Computed values

| crystal | symmetry | system | method | remark | result |
|---|---|---|---|---|---|
| elpasolite Cs2NaLuBr6 | - | - | DFT (r2SCAN) | - | volume 35.5 Å³/atom |
| MgV2S6 | C2/m, no. 12 | biaxially strained by -1.5% in the (001) plane | DFT (r2SCAN) | - | volume 22.7 Å³/atom |
| iron monoaluminide (FeAl) | Cmcm, no. 63 | - | hybrid DFT (HSE06) | - | net magnetic moment 1.21 μB/atom |
| Cs3PS3 | R3m, no. 160 | - | DFT (PBEsol) | - | mean electron effective mass 0.62 m_e |
| Li4CaSb2 | R-3m, no. 166 | - | optB88-vdW | - | computed smallest direct gap 1.716 eV |
| Li2CuAsS4 | I-42m, no. 121 | - | HISS | - | computed band gap 2.88 eV |
| Ta2NbIn | P4/mmm, no. 123 | - | WC | doubtful: it includes the strain energy of another functional's geometry | formation energy 0.05 eV/atom |
| NbPdZn2 | P4/mmm, no. 123 | - | DFT (r2SCAN) | - | resistivity from phonons at 300 K (in the basal plane) 12.60 μΩ cm; resistivity from phonons at 300 K (along c) 18.92 μΩ cm; electron-phonon coupling constant λ 0.361; electrons' mean free path at 300 K 9.596 nm |